Simulation summary

crystal, symmetry, case, method, remark, "E − E(C2/m order, 46% unlike pairs) [meV/atom]"
monoclinic ordered Sc0.75In0.25N, C2/m, C2/m atomic arrangement with 42% mixed pairs, PBE, doubtful: it includes the strain energy of another functional's geometry, -10.61